DFT results

Compound  Space group  Method  Theoretical band-gap energy (incl. SOC) [eV]
Au2InGaTe4  I-42m  r2SCAN+rVV10  0.00
Ca6AuZn5  Cmmm  r²SCAN  0.00